Cs2OsO2Br4 (C2/m) by DFT-HSE06 (remark: without LO-TO splitting) → highest zone-center phonon frequency 1000 cm⁻¹
TiNbSe₄ (P2/m) by GFN1-xTB (tight binding) (remark: doubtful: it relaxed to a cell whose proportions differ from the given one's by over 8%) → density of states within about 0.2 eV of the Fermi level 1.361 states/eV per atom
TaPd (P4/nmm), [100] axis strained uniaxially by +1.6% by DFT-HSE06 → density of states within about 0.2 eV of the Fermi level 0.371 states/eV per atom, mean Fermi velocity 5.909 10⁵ m/s, energy relative to the unstrained cell 2.078 meV/atom, uniaxial stress, positive in tension 2.398 GPa
SbNbO₄ (Cmc2₁) by DFT-PBEsol → formation energy -2.12 eV per atom
Sr₂Ni₂Ru₂Si₃Ge (C2) by DFT-PBEsol → bulk modulus 94 GPa
Rb₃SeO₄H (P4̄3m) by DFT-r2SCAN → lowest optical phonon at the zone centre (negative if imaginary) 33.90 cm⁻¹, mean electronic relative permittivity 2.414, long-wavelength refractive index (mean over directions) 1.554, birefringence (extraordinary less ordinary index) 0.000
Rb2AgAlBr6 (Fm-3m) by DFT-PBEsol → formation energy -1.34 eV per atom
BaPdZn₂Si (I4mm) by DFT-PBEsol → volume 20.0 Å³ per atom
In₂GeS (I4̄2d) by WC (remark: doubtful: it includes the strain energy of another functional's geometry) → formation energy -0.21 eV per atom
tungsten phosphide (P6₃/mmc), wurtzite-type initial configuration by DFT-r2SCAN → formation energy 0.26 eV per atom
Hf₄GaSi (I422) by MS2 → density of states within about 0.2 eV of the Fermi level 0.701 states/eV per atom
CsKSe (P4/nmm) by DFT-PBEsol → lowest optical phonon at the zone centre (negative if imaginary) 41.59 cm⁻¹, mean electronic relative permittivity 3.929, long-wavelength refractive index (mean over directions) 1.982, birefringence (extraordinary less ordinary index) 0.055